Q: What does r2SCAN meta-GGA give for HfTiNb4 (P-1)?
A: The first-neighbor distance r(Nb–Nb) is 2.54 angstrom, the nearest-neighbour bond length d(Ti–Nb) is 2.80 angstrom and the nearest-neighbour bond length d(Hf–Nb) is 2.84 angstrom.